We ran r2SCAN on the (112) Pt5AgP surface in P4/mmm, tetragonal and found that its E_vac − E_F is 5.3 eV.

We ran VASP (PBE, half hole) on the dimer-reconstructed H3CO–Si(CH2)(O)–O–Si–CCH surface (strain: +2%) and found that its O 1s chemical shift is 0.47 eV and its Si 2p binding energy shift of the right atom is 1.35 eV.

We ran r2SCAN on Cu2SnF6 in C2/m, monoclinic and found that its mass per unit volume is 4.98 g/cm3, its decomposition energy ΔE_d (compound minus competing phases) is 122 meV per atom and its E_coh is 3.80 eV per atom.

We ran r2SCAN+rVV10 on Ag2TeCl6 in P-31m and found that its E_f is -0.7 eV per atom.

When CsCl-type LaIn in Pm-3m, cubic is calculated with r2SCAN, the E_f is -0.6 eV per atom.

We ran r2SCAN+rVV10 on Cs3Bi2Br9 in P-3m1 and found that its mass per unit volume is 4.82 g/cm3, its decomposition energy ΔE_d (compound minus competing phases) is -19 meV per atom and its E_coh is 2.91 eV per atom. When Cs3Bi2Br9 (P-3m1) is measured, the density is 4.65 g/cm³.

When RbBaF3 in Pnma, orthorhombic is calculated with r2SCAN, the E_f is -3.6 eV per atom.

When CsBaBi in P4/nmm, tetragonal is calculated with r2SCAN+rVV10, the net magnetic moment μ is 0.0 μB/atom.

When CuI, doped with 10^15 cm⁻³ Zn, grown at 200 °C with anion share 0.85 is calculated with HSE (33% exact exchange) defect energies with mass action, the log₁₀ of the hole density in cm⁻³ is 20.24.

We ran our DFT code (PBEsol) on Si: silicon with 1 C, 1 O and 1 H added, in charge state −1, structure 943667 and found that its ΔE vs. initial structure is -0.33 eV.

When ZnO, doped with 10^15.6 cm⁻³ Na and 10^16 cm⁻³ F, grown at 1300 °C with anion share 0.4 and 10^−2.5 bar of hydrogen, annealed at 700 °C is calculated with VASP (PBEsol with hybrid band edges) (remark: hydrogen from H2 or its compound with the anion, whichever gives it the lower chemical potential), the E_A − E_V is 0.579 eV.

We ran r2SCAN on CaThGe3 in Pmma, orthorhombic and found that its E_f is -0.6 eV per atom.

We ran r2SCAN+rVV10 on MgAl2Se4 in R-3m, rhombohedral and found that its mass per unit volume is 4.41 g/cm3 and its E_coh is 3.93 eV per atom.

We ran r2SCAN, with faces that a learned potential relaxed and DFT didn't on EuOs2Si2 in I4/mmm (face: (0 0 1)) and found that its formation energy of a 5 nm nanoparticle from MLIP-relaxed slabs (no DFT relaxation) is -0.341 eV per atom.

We ran r2SCAN on K5AlS4 in I-4, tetragonal and found that its net magnetic moment μ is 0.0 μB/atom.

When Sm3Sc3Pd2Pt in P-62m is calculated with r2SCAN (remark: 4f moments left out; the magnetic order is undecided), the net magnetic moment μ is 0.1 μB/atom.

When YBiCl6 in R3, rhombohedral is calculated with r2SCAN+rVV10, the mass per unit volume is 3.49 g/cm3, the decomposition energy ΔE_d (compound minus competing phases) is 18 meV per atom and the E_coh is 3.79 eV per atom.

When K2TiF6 in P-3m1, trigonal is calculated with r2SCAN, the optical dielectric constant calculated with r2SCAN is 2.24.

When RuAl containing 3% tantalum in place of aluminum is calculated with VASP (PBEsol), unrelaxed, the γ_APB (glide plane) is 1041 mJ/m², the anti-phase boundary (APB) energy on the cross-slip plane is 1357 mJ/m² and the solute-induced Δa/a₀ is 0.385 %.

When Os(0001) at +1% strain, 150 °C, 1000 Pa is calculated with our DFT code (PBE) (remark: counted from water less hydrogen), the ΔE_O is -0.13 eV.

We ran PBEsol on CN/3C-SiC(111) (Si face, ε = −1%) and found that its E_graft is 0.352 eV per site.

We ran a learned potential, on a structure that the potential relaxed and DFT didn't on SrAl3 in Cmcm, orthorhombic and found that its MLIP-relaxed volume (no DFT relaxation) is 23.62 Å³ per atom, its energy of formation ΔE_f from a machine-learned interatomic potential at the geometry optimized with that potential rather than DFT is -0.268 eV per atom and its ML-potential decomposition energy (negative if stable, structure relaxed by the potential and not by DFT) is 11 meV per atom.

We ran VASP (PBE) on Br on the Si face of 3C-SiC(111) (remark: counted from the hydrogen-terminated face) and found that its induced surface stress is -10.5 N/m.

We ran r2SCAN on U2Co2Ga10H in Cm, monoclinic (no spin) and found that its V/N is 16 Å³ per atom.

We ran vdW-DF-cx on Be4TeSe3 in R3m and found that its V/N is 18 Å³ per atom.

We ran r2SCAN on LaIr4B4 in P42/n, tetragonal and found that its mass per unit volume is 13.39 g/cm3, its decomposition energy ΔE_d (compound minus competing phases) is 10 meV per atom, its E_coh is 6.99 eV per atom and its electronic DOS g(E_F) is 0.25 per eV per atom.

We ran DD-RSH-CAM with spin-orbit coupling on KSnCl3 in Cmc21, orthorhombic and found that its calculated bandgap is 4.8 eV.

When N (CN = 3) next to Nb in HfO2 (t = 2 nm) on a SiO2 IL (t_IL = 1.17 nm, dipole = +0.2 V) is calculated with PBEsol, the equivalent oxide thickness is 1.62 nm.

We ran r2SCAN+rVV10 on the (110) CuBe2AlTe4 surface in P-42m, tetragonal and found that its ionization potential (semilocal DFT) is 5.07 eV and its χ (semilocal DFT) is 3.55 eV.

We ran r2SCAN on LaNi4Al in Cmmm, orthorhombic and found that its mass per unit volume is 7.58 g/cm3, its decomposition energy ΔE_d (compound minus competing phases) is -17 meV per atom, its E_coh is 4.76 eV per atom and its electronic DOS g(E_F) is 0.37 per eV per atom.

When the (001) Nd2Rh2CuGe3 surface in Amm2, orthorhombic is calculated with RPBE, the CH3 adsorption energy (RPBE) is 0.72 eV, the carbon adsorption energy calculated with the RPBE functional is 3.13 eV and the E_ads(C) − E_ads(CH3) (RPBE) is 2.40 eV.

We ran r2SCAN+rVV10 on the (01-11) Ce2N2Te surface in P-3m1, trigonal and found that its ionization potential is 4.5 eV.